Within ωB97M-V//ωB97X-D3(BJ), gaseous IrBr4 (name: iridium tetrabromide) (remark: a ground state's spin is unsure; spin-contaminated) is found to have a Br 4p character of the orbital vacated on vertical ionization of 51 %, an Ir 5d character of the orbital vacated on vertical ionization of 46 % and an RMS radius of the orbital vacated by vertical ionization of 2.0 Å. Within ωB97M-V//ωB97X-D3(BJ), gaseous SbBr3 (name: antimony tribromide) is found to have a Br 4p character of the orbital vacated on vertical ionization of 64 %, a Sb 5p character of the orbital vacated on vertical ionization of 20 %, a Sb 5s character of the orbital vacated on vertical ionization of 14 % and an RMS radius of the orbital vacated by vertical ionization of 2.3 Å.